First-principles data

According to HSE06 on r2SCAN geometries, germanium on the silicon sublattice at the Si-core Lomer dislocation in SiC (space group F-43m) (Burgers vector 1/2⟨110⟩, line along ⟨110⟩, glide plane (001), core structure: 5/7 ring, one defect per 12.3 Å of line) (remark: the same calculation in r2SCAN missed its lab check in Si; the crystal between the cell's cores is strongly sheared) has a binding energy to the dislocation (positive if they attract, charge 0) of 0.44 eV.